Calculated properties

vdW-DF2 predicts that neutral antisite Si on the Sn sublattice (next to 1 C) in Sn2Si4C3Ge3 (Pm) (vs. pure elements, 24 atoms/cell) (remark: doubtful: it includes the strain energy of another functional's geometry) has a formation energy of -1.53 eV.
SevenNet-0+D3(BJ) (machine-learned potential) predicts that a neutral Sb-on-Ga antisite (site 2 of 3) in Ga5Al2Sb7 (P1) (28-atom cell, from the pure elements) has a formation energy of 0.99 eV.
PET-OMAD-S+D3(BJ) (machine-learned potential) predicts that a neutral vacant As site (site 3 of 5) in GaAl5PAs5 (Pmm2) (vs. pure elements, 24 atoms/cell) has a formation energy of 3.35 eV.
SOGGA predicts that a neutral vacant Mg site (site 2 of 3) in Mg5Pt3 (P-1) (Pt-rich limit, 32-atom supercell) (remark: doubtful: it includes the strain energy of another functional's geometry) has a formation energy of 1.39 eV.
WC predicts that a neutral vacant Zn site (site 7 of 7) in HgZn7Se8 (Pm) (vs. pure elements, 32 atoms/cell) (remark: doubtful: it includes the strain energy of another functional's geometry) has a formation energy of 3.23 eV.
DFT (r2SCAN) predicts that a neutral Sc interstitial in ScPbIO6 (P312) (27-atom cell, from the pure elements) has a formation energy of -5.22 eV.
SevenNet-0 (machine-learned potential) predicts that a neutral Pt-on-Se antisite (site 2 of 3) in Pt3TeS2Se3 (P3m1) (36-atom cell, from the pure elements) (remark: doubtful: it includes the strain energy of another functional's geometry) has a formation energy of 1.14 eV.
PET-OMat-S (machine-learned potential) predicts that a neutral vacant Nb site (site 2 of 2) in Nb2WMoSe8 (P3m1) (vs. pure elements, 36 atoms/cell) (remark: doubtful: it includes the strain energy of another functional's geometry) has a formation energy of 4.20 eV.
DFT-PBEsol predicts that a neutral Al-on-Si antisite in LaAl3Si (I4mm) (25-atom cell, from the pure elements) has a formation energy of 0.26 eV.
DFT (r2SCAN) predicts that a neutral Ag self-interstitial in SrAg2BiF8 (P-1) (vs. pure elements, 36 atoms/cell) has a formation energy of 0.21 eV.
DFT-PBEsol gives a neutral Si vacancy (site 5 of 5) in Ge4Si7C (R3) (24-atom cell, from the pure elements) a formation energy of 1.26 eV.
PET-MAD-S 1.6 (machine-learned potential) gives a neutral Pd vacancy in Ba2Pd6BAs (C2/m) (30-atom cell, from the pure elements) a formation energy of 0.93 eV.
vdW-DF2 gives a neutral Ga self-interstitial in TiNbGaC (P63mc) (vs. pure elements, 32 atoms/cell) (remark: doubtful: it includes the strain energy of another functional's geometry) a formation energy of 2.89 eV.
DFT (r2SCAN) predicts that neutral antisite Sb on the vanadium sublattice in VSbO5 (C2/c) (vs. pure elements, 28 atoms/cell) has a formation energy of 4.90 eV.
hybrid DFT (HSE06) predicts that a neutral Te vacancy in Pd7Te (Fm-3m) (32-atom cell, Te-rich) (remark: doubtful: it includes the strain energy of another functional's geometry) has a formation energy of 3.31 eV.
r2SCAN+SOC predicts that a neutral Al self-interstitial in LaPt3Al2 (P6/mmm) (vs. pure elements, 36 atoms/cell) (remark: doubtful: it includes the strain energy of another functional's geometry) has a formation energy of 1.90 eV.
BEEF-vdW predicts that a neutral vacant Si site in YRhPtSi2 (I-4m2) (vs. pure elements, 25 atoms/cell) (remark: doubtful: it includes the strain energy of another functional's geometry) has a formation energy of 2.14 eV.
MACE-MPA-0 (machine-learned potential) gives a neutral vacant Sr site in Sr2IrInO6 (C2/m) (vs. pure elements, 30 atoms/cell) a formation energy of 6.34 eV.
DFT (r2SCAN) gives a neutral vacant Zn site (site 3 of 4) in CdZn2Se2Te (Cm) (vs. pure elements, 36 atoms/cell) a formation energy of 3.33 eV.
rVV10 predicts that a neutral vacant Zr site (site 3 of 3) in Zr5P2S4 (R-3m) (vs. pure elements, 33 atoms/cell) has a formation energy of 4.86 eV.
hybrid DFT (HSE06) predicts that neutral antisite Cu on the Zn sublattice (10-fold site) in Cu4Zn8Sn (C2/m) (vs. pure elements, 26 atoms/cell) (remark: doubtful: it includes the strain energy of another functional's geometry) has a formation energy of -0.15 eV.
PET-MAD-S 1.6 (machine-learned potential) gives a neutral vacant Ge site (next to 4 Sn) in Sn2GeSi (Cm) (vs. pure elements, 24 atoms/cell) a formation energy of 1.81 eV.
hybrid DFT (HSE06) predicts that a neutral vacant Al site in Fr2AlSb2 (C2/c) (vs. pure elements, 30 atoms/cell) (remark: doubtful: it includes the strain energy of another functional's geometry) has a formation energy of 0.26 eV.
DFT (r2SCAN) gives neutral antisite Zr on the Hf sublattice in Hf3Zr3IrSb2 (P31m) (vs. pure elements, 27 atoms/cell) a formation energy of -0.06 eV.